DFT results

With r²SCAN+rVV10, we obtain for H2 adsorbed on TiN(111), with a full layer of O in the places of the next N, and H on one O in three, carrying the product of O-H* + MoCp2H2 → O-MoH(C5H5)2* + H2 (in-plane cell area 0.93 nm²) (remark: the precursor's own reaction is doubtful; the reference surface relaxed to a lower form) a shortest hydrogen–oxygen distance, from the molecule to the surface of 2.53 Å and a net Bader charge of the adsorbed molecule of -0.01 e.
Calculations on the reaction O-H* + MoO2Cl2 → O-MoO2Cl* + HCl at a full inhibitor layer of butylsilane (bound by SiH3(nBu) + H* → SiC4H11* + H2; 2.7 per nm²), less one molecule per cell, on a-Al2O3 with a surface OH coverage of 7.2 per nm² (in-plane cell area 1.11 nm²) with r²SCAN+rVV10 (remark: an unconfirmed saddle; one patch of a glass that a learned potential made; the slab has a lower form) yield a transition-state Bader charge of the reacting O atom of -1.46 e, a transition-state Bader charge of the reacting H atom of 0.48 e, a transition-state Bader charge of the reacting Mo atom of 2.60 e and a transition-state Bader charge of the reacting Cl atom of -0.59 e.